Calculated properties

gaseous ZrMe2, name: dimethylzirconium | r2SCAN-D4//ωB97X-D3(BJ) (remark: not checked against measurements) | anion vertical detachment energy 0.58 eV
CH2CHCH2 adsorbed on the Co/Si-terminated CoSi2(110) surface | rev-vdW-DF2 | net Bader charge on the adsorbate -0.85 e | work function change on adsorption (one adsorbate per 1.21 nm²) -0.52 eV | highest harmonic wavenumber of the adsorbate 3046 cm-1
bare Ag(111), ordered monolayer of the carboxylic acid C19H38O2 (R-COOH → RCOO* + ½ H2, R = octadecyl), 4.63 molecules per nm², 1 per cell | BEEF-vdW on rev-vdW-DF2 geometries (remark: not checked against measurements) | reaction energy per molecule (from the uncoated surface and the gas, negative if favourable) -1.14 eV | work function of the uncoated surface 4.64 eV
Langmuir–Hinshelwood step AlH(CH3)2* + Ti(N(CH3)2)2Cl2* → AlH(CH3)2Cl* + Ti(N(CH3)2)2Cl* on the Al-terminated Al3Ti(110) facet | optB88-vdW//rev-vdW-DF2 (remark: this method puts whole depositions too far uphill) | reaction energy (each species adsorbed separately) 0.04 eV